Simulation summary

We ran HSE06-D3(BJ)//r2SCAN+rVV10 on the reaction N-AlMeCl* + N2H4 → N-AlCl(NHNH2)* + CH4 (co-reactant's ligand exchange; following N-H* + AlMe2Cl → N-AlMeCl* + CH4; the grafted Al is bonded to one N and two NH2 of the surface) on β-Si3N4(0001) with 6.0 NH2 and 6.0 NH per nm² (1.50 nm² cell) and found that its slab LUMO energy relative to vacuum after the reaction step (any gaseous product removed) is -0.82 eV. We ran RPBE on rescaled rev-vdW-DF2 geometries on substitutional Pt replacing one N atom at a depth of 2.1 Å beneath the TiN(100) surface (remark: the same calculation in rev-vdW-DF2 missed its lab check on pure metals) and found that its substitution energy of Pt for N, Pt from solid Pt, N returned to gaseous NH3 minus 3/2 H2 is 5.25 eV and its solute segregation energy (zero at the corresponding site 4.3 Å deep, negative where this site is more stable) is -0.29 eV.